First-principles data

formula, symmetry, system, theory, result
Ca2In3GaTe8, Pm, "+3.6% biaxial strain in the (010) plane, other dimensions held", GGA-PBEsol, calculated E_g^dir 0.992 eV
GaAlBP3, P3m1, at 16 GPa, r²SCAN, unit-cell parameter a 3.478 Å; unit-cell edge length c 8.830 Å; D_calc 3.598 g/cm3; average nearest-neighbor distance 2.093 Å; shortest center-to-vertex distance in the P coordination polyhedron 1.921 Å; longest P–neighbour distance in the first coordination sphere 2.250 Å
CaAgSeI, R-3m, -, SCAN, hole effective mass m_h* harmonically averaged over directions 1.064 m_e
TiSTe, P-3m1, "-4.5% biaxial strain in the (0001) plane, other dimensions held", LDA, calculated band gap 0.0 eV
SrCa2Cd3Se6, C2, -, GGA-PBEsol, formation enthalpy -1.2 eV/atom
Ag3Al, Cmmm, on the lattice of Zn3Al, optPBE-vdW, density of states within about 0.2 eV of the Fermi energy 0.278 states/eV per atom
SrPt2GaAl, I-4m2, -, GGA-PBEsol, elastic constant C33 146.1 GPa; elastic constant C44 38.69 GPa; direction-averaged Drude plasma frequency 5.878 eV; in-plane Drude plasma frequency 6.405 eV; free-carrier plasma energy in the c direction 4.647 eV; ρ_0λ averaged over transport directions 11.03 10⁻¹⁶ Ω m²
TiGeO4, I-4m2, -2.4% biaxial strain in the (110) plane, PBEsol+U, energy difference ΔE with respect to the unstrained lattice 10.60 meV/atom; average in-plane stress (tensile positive) -6.271 GPa